Calculated properties

| Formula | Symmetry | Case | Functional | First-shell Ta bond distance (max.) [angstrom] | Strain perpendicular to the (001) plane [%] |
|---|---|---|---|---|---|
| TaNbO5 | Pmc21 | -0.75% biaxial strain in the (001) plane | DFT (r2SCAN) | 2.046 | 0.793 |